DFT results

mTASK run on Hf2SnS4Se2 (Cm, no. 8), freestanding sheet, 2-layer slab finished: harmonic average of the effective mass of holes over crystal directions = 0.399 m0
r²SCAN run on ScZr4N4 (I4/m, no. 87), P on the N site, 1 out of 16 finished: electronic density of states near the Fermi level (within about 0.4 eV) = 0.359 states/eV per atom
GGA-PBEsol run on NbNiB2 (Pnma, no. 62), (001) facet, 4.1 Å slab finished: vacuum work function = 4.9 eV
r²SCAN+rVV10 run on CoPd6Zn (P4/mmm, no. 123), neutral Zn-site vacancy, supercell size: 32 atoms, reference: pure elements (remark: doubtful: it includes the strain energy of another functional's geometry) finished: ΔEf = 2.7 eV
r²SCANh run on RbNaCuSb (P2_1/m, no. 11) finished: calculated Eg = 0.9 eV
r²SCAN run on YNi2In (R-3m, no. 166), (11-20) facet, 6.6 Å slab finished: γ_surf = 1.5 J/m2
v2-sregTM run on Co2ZrSi2 (I4/mmm, no. 139) finished: electronic density of states near the Fermi level (within about 0.4 eV) = 0.531 states/eV per atom
WC run on Y2CF2 (P-3m1, no. 164), (11-20) facet, 10.9 Å slab finished: CBM depth below vacuum = 1.5 eV
EAM (force field) run on CuPt7Au (Imm2, no. 44) finished: Hill shear modulus = 61.81 GPa, E_Hill = 171.8 GPa, highest zone-center phonon frequency of the computed cell = 186.2 1/cm, E_mix (ref. Pt8Au and Cu8Au, both Immm) = -66.17 meV atom⁻¹, polycrystalline Poisson's ratio ν (Hill average) = 0.390, polycrystalline longitudinal elastic wave velocity vl = 4.112 km/s
vdW-DF2 run on BaPb3SeS3 (I4/mmm, no. 139) (remark: doubtful: it includes the strain energy of another functional's geometry) finished: formation enthalpy = -1.1 eV/atom
r²SCAN+D3(BJ) run on Ta4AuSiC2 (P-6m2), (11-20) surface, 4.8 Å film finished: vacuum work function = 4.1 eV
SevenNet-0 (machine-learned potential) run on Y5Ir4Ni (P4/mmm) finished: bulk modulus B0 = 113 GPa